Computed values

Pd₂Pt₂Au₃ (C2/m, #12)
functional: DFT (r2SCAN)
permittivity at 633 nm (ε1): -14
permittivity at 633 nm (ε2): 18